First-principles data

- amorphous InGaZnO4 of low density (5.53 g/cm³), O atom (bonded to 1 Ga and 2 Zn; 2.93 Å from the defect) at interstitial H (charge -1; as H on metal; nearest metals Zn at 1.7 Å, In at 1.9 Å, Ga at 3.1 Å, Ga at 3.4 Å and Zn at 3.4 Å): LAK on r2SCAN geometries (remark: such values missed their lab check; a learned potential made the glass; usually not the lowest form at this charge) electric quadrupole coupling constant C_Q of the O-17 nucleus 4.11 MHz